First-principles data

subsurface interstitial N under the Cu(100) surface, the most weakly bound atom of an adsorbed layer of 5.1 N atoms/nm² (3 per cell), with the others left on the surface, most stable site 2.15 to 4.3 Å deep by rev-vdW-DF2 (remark: this method missed its lab check on pure metals; reference state: metastable, as a structure with two adatoms bonded lies lower) => energy relative to the adsorbed state N* 1.11 eV